| Formula | Case | Method | Remark | Result |
|---|---|---|---|---|
| reaction Ru(PhEt)* → Ru* + PhEt* on Ru(10-11) | PhEt: ethylbenzene | harmonic transition-state theory on optB88-vdW//rev-vdW-DF2 | the same calculation in rev-vdW-DF2 missed its lab check on barriers; close to its periodic image, so may depend on the cell's size; DFT didn't follow the whole path | log10(kf/s⁻¹) at 200 °C 1.2; log10(kf/s⁻¹) at 300 °C 3.1; log10(kf/s⁻¹) at 400 °C 4.4; log10 of the reverse reaction rate per site in s⁻¹ at unit coverages and 300 °C 0.8 |
| reaction MoCp2Cl2* → MoCpCl2* + (Cp)* on Mo(110) | - | harmonic transition-state theory on rev-vdW-DF2 | this method missed its lab check on barriers; the path may rise further; it probably has a faster way to split; only an estimate, as no saddle converged; further bonds break past the saddle | log10(kf/s⁻¹) at 200 °C 11.6; log10(kf/s⁻¹) at 300 °C 11.8; log10(kf/s⁻¹) at 400 °C 12.0; log10 of the reverse reaction rate per site in s⁻¹ at unit coverages and 300 °C -13.7; log₁₀ of the surface reaction probability per collision from the gas phase at 300 °C 0.0 |
| surface reaction H2(ad) → 2 H(ad) on Ir(111) with coadsorbed CH2CHCH2 (2.9 nm⁻²) | 1.03 nm² cell | harmonic transition-state theory on RPBE//rev-vdW-DF2 | the saddle is mainly another motion than the bond's breaking | log10(kf/s⁻¹) at 200 °C 10.3; log10(kf/s⁻¹) at 300 °C 10.7; log10(kf/s⁻¹) at 400 °C 11.0; log10 of the reverse reaction rate per site in s⁻¹ at unit coverages and 300 °C 7.3; log10 of the reactive sticking coefficient at 300 °C, neglecting site blocking by the layer -3.5 |
| HCOOH(ads) → HCOO(ads) + H(ads) on the Rh(211) surface | - | harmonic transition-state theory on RPBE//rev-vdW-DF2 | - | log10(kf/s⁻¹) at 200 °C 8.4; log10(kf/s⁻¹) at 300 °C 9.1; log10(kf/s⁻¹) at 400 °C 9.7; log10 of the reverse reaction rate per site in s⁻¹ at unit coverages and 300 °C 2.2; log₁₀ of the surface reaction probability per collision from the gas phase at 300 °C -4.0 |